{"compound": "unsupported (110) thin film of I41/amd anatase TiO2 with a thickness of 10 metal-atom layers", "system": "clean slab", "method": "HSE06 on r2SCAN+rVV10 geometries", "remark": "not checked against measurements; these methods wrongly put other TiO2 phases below rutile", "energy relative to the bulk rutile (P42/mnm) phase [meV per cation]": 296.3, "energy of the crystal that it was cut from relative to the bulk rutile (P42/mnm) phase [meV per cation]": -91.7}